{"formula": "gaseous Mo(NH2O)(OH)Br2", "xc": "PW6B95-D3(BJ)//ωB97X-D3(BJ)", "remark": "the singlet is spin-contaminated, so the true gap may be twice this", "energy of the singlet relative to the triplet [kJ/mol]": 32.1}
{"formula": "gaseous Mo(CH3)I3", "xc": "r2SCAN-D4//ωB97X-D3(BJ)", "remark": "the singlet is spin-contaminated, so the true gap may be twice this", "energy of the singlet relative to the triplet [kJ/mol]": 43.6}
{"formula": "gaseous MoI4", "xc": "PBE0-D3(BJ)//ωB97X-D3(BJ)", "remark": "the singlet is spin-contaminated, so the true gap may be twice this", "energy of the singlet relative to the triplet [kJ/mol]": 33.5}
{"formula": "gaseous Co(OC6H5)(CO)2", "xc": "PW6B95-D3(BJ)//ωB97X-D3(BJ)", "remark": "a ground state's spin is unsure", "energy of the singlet relative to the triplet [kJ/mol]": 7.8}
{"formula": "gaseous Pd(MeCp)2", "xc": "ωB97M(2)//PBE0-D3(BJ)", "remark": "a ground state's spin is unsure", "energy of the singlet relative to the triplet [kJ/mol]": -13.6}
{"formula": "gaseous Mo(N(CH3)2)Cl3", "xc": "PW6B95-D3(BJ)//ωB97X-D3(BJ)", "remark": "the singlet is spin-contaminated, so the true gap may be twice this", "energy of the singlet relative to the triplet [kJ/mol]": 25.0}
{"formula": "gaseous CoCp(CO)(NMe3)", "xc": "ωB97M-V//PBE0-D3(BJ)", "remark": "a ground state's spin is unsure", "energy of the singlet relative to the triplet [kJ/mol]": 12.6}
{"formula": "gaseous MoHI3", "xc": "r2SCAN-D4//ωB97X-D3(BJ)", "remark": "the singlet is spin-contaminated, so the true gap may be twice this", "energy of the singlet relative to the triplet [kJ/mol]": 41.6}